[LDA] CaTiO3 (perovskite, 8 f.u.) with 1 In-for-Ti and 1 Nb-for-Ti substitutions, lowest-energy configuration found, zero stress, space group P1, pseudocubic axes a ≤ b ≤ c, single-domain response at 0 K and constant strain (remark: the same calculation in r2SCAN+rVV10 missed its lab check; the cell is polar, so this may be a frozen ferroelectric's response; r2SCAN+rVV10 overestimates undoped CaTiO3's permittivity): effective k value along a over ±1 MV/cm = 128, dielectric polarisation induced along a by a 1 MV cm⁻¹ field in the lower-permittivity sense = 10.09 μC/cm2, stored energy density at 1 MV/cm along a (stiffer field polarity) = 4.48 J/cm³, induced dipole moment per unit volume along a at 1 MV/cm (softer bias polarity) = 12.42 μC/cm2, Wst (1 MV/cm, E ∥ a, softer sense) = 5.29 J/cm³